tetragonal Ba4Mg3Cd in P4/mmm, #123 by GGA-PBEsol => calculated VBM–CBM gap 0.00 eV